Calculations on HfPdGe (space group P-62m) with r2SCAN meta-GGA yield a volume of 16.9 Å^3/atom.
Calculations on Eu$_3$Cu$_2$Se$_4$ (space group P$\bar{3}$m1, trigonal) with r2SCAN meta-GGA yield a volume of 24.3 Å^3/atom.